Simulation summary

We ran DFT-PBEsol on Vac_In^0 (site 5 of 5) in In5P2As3 (Cm) (30 atoms per supercell) and found that its calculated gap between the highest occupied and lowest unoccupied levels is 0.000 eV.
When Cd_i^0 in Cd2BiAsO6 (Cmc2_1) (40 atoms per supercell) is calculated with r2SCAN50, the calculated gap between the highest occupied and lowest unoccupied levels is 3.588 eV.
We ran DFT-PBEsol on a neutral Hg vacancy (next to 1 S and 3 Se) in Hg4SSe3 (Pmm2) (32-atom cell) and found that its calculated gap between the highest occupied and lowest unoccupied levels is 0.000 eV.
We ran DFT-r2SCAN on Sb_Se (4-fold site) in Rb2ThAg2Se4 (C2/m) (12.5% Sb doping) and found that its calculated gap between the highest occupied and lowest unoccupied levels is 0.000 eV.
When Ag_S in orthorhombic InS (sublattice concentration 1/16) is calculated with OFR2 (remark: doubtful), the calculated gap between the highest occupied and lowest unoccupied levels is 0.000 eV.
We ran DFT-HSE06 on F_i^0 in AgF (P6_3/mmc) (36 atoms per supercell) and found that its calculated gap between the highest occupied and lowest unoccupied levels is 0.000 eV.
When Vac_As^0 (site 1 of 3) in Al6PAs5 (P-4m2) (48 atoms per supercell) is calculated with DFT-PBEsol, the calculated gap between the highest occupied and lowest unoccupied levels is 0.000 eV.
We ran DFT-HSE06 on Ge substituting for As (site 2 of 3) in InAl5N3As3 (Cm) (1 in 9) and found that its calculated gap between the highest occupied and lowest unoccupied levels is 0.000 eV.
When C substituting for Se in β-InSe (P63/mmc) (1 in 16) is calculated with RS-DDH, the calculated gap between the highest occupied and lowest unoccupied levels is 0.744 eV.
When C_N (site 2 of 3) in Ga6Al2N3As5 (P1) (sublattice concentration 1/6) is calculated with DFT-HSE06, the calculated gap between the highest occupied and lowest unoccupied levels is 0.000 eV.
When Fe_Sb (site 2 of 4) in Sb4Te3 (R-3m) (sublattice concentration 1/32) is calculated with TM (remark: doubtful: the moment doesn't fit the electron count, so bands are partly filled on this k-mesh), the calculated gap between the highest occupied and lowest unoccupied levels is 0.000 eV.
We ran sX-LDA on Te_I in a sheet of InPbClI2 (25% Te doping) and found that its calculated gap between the highest occupied and lowest unoccupied levels is 0.000 eV.
When Ga2BiSbO8 (Cmmm) is calculated with HISS, the calculated gap between the highest occupied and lowest unoccupied levels is 2.632 eV.
When Cr substituting for V in YVO4 (I41/amd) (1 in 8) is calculated with DSH, the calculated gap between the highest occupied and lowest unoccupied levels is 4.745 eV, the total spin moment per cell is 1 μB and the largest local magnetic moment (spin contribution) is 1.005 μB.
We ran AK13 on Vac_Si^0 (next to 4 Si) in GeSi2 (Pmna) (24 atoms per supercell) (remark: doubtful) and found that its calculated gap between the highest occupied and lowest unoccupied levels is 0.000 eV.
When H_i^0 in SiGe (R3) (48 atoms per supercell) is calculated with DFT (LDA), the calculated gap between the highest occupied and lowest unoccupied levels is 0.000 eV and the calculated widest DOS gap near the Fermi level E_F is 0.230 eV. When Si0.5Ge0.5 (alloy, amorphous) is measured, the optical gap is 1.43 eV (film, hydrogenated a-Si,Ge:H, about 50 at.% Ge, magnetron sputtered, Tauc plot).
When Sn_Te^0 in SnGeSeTe (Pm) (32 atoms per supercell) is calculated with DFT-PBEsol, the calculated gap between the highest occupied and lowest unoccupied levels is 0.000 eV.
We ran DFT-HSE06 on Si substituting for Al (site 3 of 5) in InAl5As2Sb4 (P3m1) (1 in 20) (remark: doubtful: a missing or small moment may come from starting with too little spin, or none) and found that its calculated gap between the highest occupied and lowest unoccupied levels is 0.000 eV, its total spin moment per cell is 0.000 μB and its largest local magnetic moment (spin contribution) is 0.000 μB.
When Te_S (next to 3 Cd and 1 Zn) in Cd3Zn2S2Se3 (R3m) (25% Te doping) is calculated with PBEsol+D3, the calculated gap between the highest occupied and lowest unoccupied levels is 0.000 eV.
When Ag_Cd in MgCd3Zn2O6 (R3) (sublattice concentration 1/12) is calculated with BEEF-vdW, the calculated gap between the highest occupied and lowest unoccupied levels is 0.168 eV.
We ran r2SCAN+D4 on Sb_Se in CdZnSe2 (I-42d) (sublattice concentration 1/16) and found that its calculated gap between the highest occupied and lowest unoccupied levels is 0.000 eV.
We ran DFT-PBEsol on Cd_Zn^0 (site 3 of 3) in CdZn3SnO6 (R3m) (33 atoms per supercell) and found that its calculated gap between the highest occupied and lowest unoccupied levels is 0.000 eV.
We ran DFT-r2SCAN on Vac_C^0 in Y2CS (R-3m) (28 atoms per supercell) and found that its calculated gap between the highest occupied and lowest unoccupied levels is 0.000 eV.
When FeAl2 (Fddd) is calculated with HISS, the calculated gap between the highest occupied and lowest unoccupied levels is 0.781 eV.